DFT results

fragmentation of the vapor-phase THF complex GeH₂(C4H8O) on electron capture into a GeH₂⁻ ion and a THF molecule, thf: tetrahydrofuran by CCSD(T)//ωB97X-D3(BJ) (remark: not checked against measurements) => thermochemical threshold at 0 K -0.29 eV
amorphous InGaZnO4, In atom (bonded to 5 O; 3.78 Å from the defect) at an O vacancy holding one H (charge +1; as H on metal; the missing O was bonded to 1 In, 1 Ga and 1 Zn; nearest metals Ga at 1.8 Å, Zn at 2.1 Å, In at 2.4 Å, Zn at 3.0 Å and Ga at 3.5 Å) by HSE06 on r2SCAN geometries (remark: such values missed their lab check, which had only other elements; a learned potential made the glass; includes a lasting rearrangement of the glass; the sign means little, as η is near 1) => C_Q (e²qQ/h) of ¹¹⁵In 194 MHz
Si(100)-(2×1) fully terminated by H–Si–Si–OH dimers, all oriented the same way along the row, reaction O-H* + InMe3 → O-InMe2* + CH4 (first ligand exchange), lateral cell size 1.18 nm² by r2SCAN+rVV10 => newly formed In–O bond distance in the final state 2.10 angstrom
an interstitial O2 molecule in amorphous In-Ga-Zn oxide (In:Ga:Zn = 3:1:1), at a site beside a void where it rests at charge 0 as a triplet O2 molecule, with O bonded to no metal, and O bonded to no metal by HSE06 (relaxed in HSE06) (remark: a learned potential made the glass; not checked against measurements, and a related check on crystals missed; one site in one model; includes a lasting rearrangement of the glass) => (0/2-) CTL below the CBM 0.14 eV, (0/-) CTL below the CBM 0.32 eV, (-/2-) CTL below the CBM -0.03 eV
SiOCH modeled as methylated amorphous SiO₂ with 2.8 Si-CH₃ and 1.4 OH groups per nm², following O-H* + MoO₂Br₂ → O-MoO₂Br* + HBr, reaction MoO2Br* + H2 → MoHO2* + HBr, 1.45 nm² slab cell, gas phase at 10 Pa by transition-state theory on optB88-vdW//r2SCAN+rVV10 (remark: not checked against measurements; one patch of a glass that a learned potential made; the slab may have a lower form) => Arrhenius Ea of the reaction from the adsorbed state at 250 °C 1.50 eV, log10 k_fwd (k_fwd in s⁻¹, adsorbed reactant) at 250 °C -4.6, common logarithm of the rate coefficient for the reverse process (per second) at 250 °C 9.2, Arrhenius-form activation energy for release of the gaseous product from the surface at 250 °C 0.33 eV, common logarithm of k_des in s⁻¹ for the volatile product at 250 °C 11.3, log10 of the reaction probability at 250 °C -17.0
gas-phase dissociation BCl(OEt) → BCl + OEt by B2GP-PLYP-D3(BJ)//ωB97X-D3(BJ) (remark: not checked against measurements; a structure keeps a stray imaginary mode) => bond dissociation energy (BDE) at 0 K 4.26 eV
Ta at the Σ5 (210)[001] symmetric tilt grain boundary in fcc Ir, substituting for Ir, 1.21 solute atoms per nm² by r²SCAN => minimum Ta-Ir internuclear distance 2.62 angstrom, Bader charge of the Ta solute 1.77 e, Δδn (normal expansion, relative to clean GB) 0.02 angstrom
polar orthorhombic (Pca21) Hf₀.₅Zr₀.₅O₂ with Al on 6.25% of the cation sites and compensating vacancies on 1.56% of the O sites, (001) film, +1% biaxial strain, Hf₁₅Zr₁₅Al₂O₆₃ SQS cell, single domain, axis 1 = long axis, axis 3 ∥ P (fluorite reference) by r²SCAN (remark: not checked against measurements) => elastic constant C44 72 GPa, elastic constant C55 44 GPa, elastic constant C66 85 GPa
gas-phase reaction BCl2(NHEt) → BCl2(NH2) + C2H4 by transition-state theory on r2SCAN-D4//PBE0-D3(BJ) (remark: not checked against measurements) => log10 of the first-order rate coefficient at the high-pressure limit, in s⁻¹, at 200 °C -22.3, log10 of the first-order rate coefficient at the high-pressure limit, in s⁻¹, at 300 °C -16.0, log10 of the first-order rate coefficient at the high-pressure limit, in s⁻¹, at 400 °C -11.5
reaction MoCl4(g) + 3/2 Si2H6(g) → MoSi2(s) + SiCl4(g) + 9/2 H2(g) by rev-vdW-DF2 (remark: this method missed its lab check, putting depositions too far uphill) => ΔE_rxn (electronic) -4.67 eV, reaction free energy at 200 °C with each gas at 1 bar -5.89 eV, reaction free energy at 300 °C with each gas at 1 bar -6.11 eV, reaction free energy at 400 °C with each gas at 1 bar -6.34 eV
the reaction AlBr2Cl* → AlBr2* + Cl* on Al/Sc-terminated Al3Sc(111) by optB88-vdW//rev-vdW-DF2 (remark: this method puts whole depositions too far uphill) => reaction energy for separately adsorbed reactants and products -0.12 eV
amorphous indium gallium zinc oxide with an atomic ratio of In:Ga:Zn = 1:2:1, In atom (bonded to 5 O; 3.86 Å from the defect) at an O vacancy holding one H (charge -1; as H on metal; the missing O was bonded to 1 In, 1 Ga and 1 Zn; nearest metals In at 2.0 Å, Zn at 2.1 Å, Ga at 2.6 Å, Ga at 3.2 Å and Zn at 3.5 Å) by r²SCAN (remark: such values missed their lab check, which had only other elements; a learned potential made the glass; metals trap two of the electrons, and in HSE06 such forms are almost never as stable as charge +1; includes a lasting rearrangement of the glass; the sign means little, as η is near 1) => C_Q (e²qQ/h) of ¹¹⁵In 239 MHz, quadrupole asymmetry parameter η 0.99
Br₂(ads) on clean Ru(0001), coverage 0.99 per nm², reacted: split into 2 × Br (on Ru), 1 Br-Br bond opened by r2SCAN+rVV10 => ΔEc,nl on adsorption (nonlocal dispersion term) -0.46 eV
gas-phase dissociative ionization e⁻ + V(OMe) → V⁺ + OCH3 + 2 e⁻ by PBE0-D3(BJ)//ωB97X-D3(BJ) (remark: not checked against measurements) => thermochemical threshold at 0 K 10.50 eV
reaction Al(C2H5)(Cp)* → Al(Cp)* + C2H5* on Al-terminated θ-CuAl2(001) by RPBE//rev-vdW-DF2 (remark: a bond is so stretched that an adsorbate may be little more than its pieces; the path may not begin at the reactant's pose) => energy barrier for the surface reaction from the adsorbed initial state 0.58 eV
amorphous In-Ga-Zn oxide (In:Ga:Zn = 5:1:3), O atom (bonded to 4 In; 3.70 Å from the defect) at interstitial H (charge +1; as a hydroxyl; nearest metals Zn at 2.4 Å, In at 2.6 Å, Ga at 2.6 Å, In at 2.8 Å and In at 3.1 Å) by r²SCAN (remark: such values missed their lab check; a learned potential made the glass) => C_Q(¹⁷O) -0.53 MHz, quadrupole asymmetry parameter η 0.76